{"formula": "Sn2OF2", "sg": "P4_2/nmc", "xc": "r2SCAN", "average electron effective mass [m₀]": 0.53}
{"formula": "Ge2TiSnO6", "sg": "Fm-3m", "xc": "r2SCAN", "average electron effective mass [m₀]": 0.31}